Simulation summary

crystal & space group & system & theory & remark & result \\
\hline
Sr₂AuCu₃Sn₄ & P-4m2 & v_Sn⁰ (site 1 of 3), 30-atom cell & HSE06 & - & average DOS within approximately ±0.4 eV of the Fermi level 0.358 states/eV per atom \\
Bi₂O₂ClBr & P4mm & Cd_Bi (site 2 of 2), 1 in 8 & PET-OMat-S+D3(BJ) (machine-learned potential) & - & substitutional energy 1.22 eV \\
Sr₂CaAg₂Al₇ & C2/m & Srᵢ⁰, 36-atom cell & r2SCAN+D4 & - & average DOS within approximately ±0.4 eV of the Fermi level 0.365 states/eV per atom \\
TaSiC₂(010) slab & Cm & 8.1 Å film & r2SCAN & - & average distance from each atom to its closest neighbor 1.890 Å; film thickness (nucleus to nucleus) 6.743 Å; minimum nearest-neighbour distance 1.794 Å \\
trithorium tetranitride (Th₃N₄) & R-3m & v_Th⁰ (4-fold site), 28-atom cell, N-rich & r2SCAN & - & formation energy 7.53 eV \\
YMoN₃ & Ama2 & v_Mo⁰, 30-atom cell & PBE0-1/3 & doubtful & calculated widest band gap in the vicinity of the Fermi level 2.539 eV \\
Zr₅AlPb₂(101) slab & I4/mcm & 12.3 Å film & r2SCAN & - & average DOS within approximately ±0.2 eV of the Fermi level 0.952 states/eV per atom \\
Ba₂OsHO₆ & Cm & K_Ba, 1 in 10 & r2SCAN & not the ground state & net μ_spin per cell 4 μB; maximum local spin moment 0.414 μB \\